Calculations on rhombohedral In2Ga3As2Sb3 (No. 160) (biaxially strained by -1% in the (10-10) plane) with HSE yield a calculated bandgap of 0.00 eV.